First-principles data

- ordered Mg0.5Hg0.25Cd0.25S (space group I-42m): r²SCAN hole mass (in the ab plane) 0.99 m_e, hole mass (along c) 1.4 m_e
- NiCu14Sn (space group Amm2): r²SCAN states at the Fermi level 0.32 per eV per atom
- FrUI6 (space group C2): r2SCAN+U hole mass (along b) 0.97 m_e, hole mass (at 13° from [10−1]) 2.6 m_e, hole mass (at 16° from [101]) 4.5 m_e
- C12H10Cl2N2Zn (space group P-1): r2SCAN+rVV10 shifted to the HSE06 gap refractive index at long wavelengths 1.92, electronic permittivity 3.67, refractive index at 589 nm 2.04, birefringence at long wavelengths 0.198, birefringence at 589 nm 0.291, Abbe number 8.1
- ThTc2Si2 (space group I4/mmm): r²SCAN wavelength (dip in reflectance) 570 nm, reflectance (dip in reflectance) 38 %
- InCl (space group Cmcm): r2SCAN+rVV10 shifted to the HSE06 gap computed onset above band gap 0.40 eV, onset of direct absorption at 10 per μm 2.69 eV, direct absorption at 589 nm 1.1 per μm, efficiency of an ideal solar cell 0.5 μm thick by direct absorption 20.5 %
- TiV6Al2 (space group C2/m): r²SCAN volume 14.6 Å³/atom
- ordered ScGe0.5Si0.5 (space group P21/m): r²SCAN reflectance (450 nm) 45 %, reflectance (550 nm) 41 %, reflectance (633 nm) 41 %, reflectance (650 nm) 42 %
- Ra2NpO2(PO4)2 (space group C2/m): r2SCAN+U mean Bader basin volume (Ra) 28.8 Å³, mean Bader basin volume (Np) 14.7 Å³, mean Bader basin volume (P) 2.9 Å³, mean Bader basin volume (O) 16.5 Å³
- LaIrAl (space group Pnma): r²SCAN elastic constant (C11) 145 GPa, elastic constant (C12) 93.9 GPa, elastic constant (C13) 68.4 GPa, elastic constant (C22) 146 GPa, elastic constant (C23) 96.9 GPa, elastic constant (C33) 123 GPa
- Ba3ScIrO6 (space group R-3c): HSE computed band gap 3.55 eV
- Ca3LaPd8 (space group R3m): r²SCAN interband ε2 (0.5 eV) 38, interband ε2 (0.75 eV) 43, interband ε2 (1 eV) 33, interband ε2 (1.25 eV) 28, interband ε2 (1.5 eV) 30, interband ε2 (2 eV) 18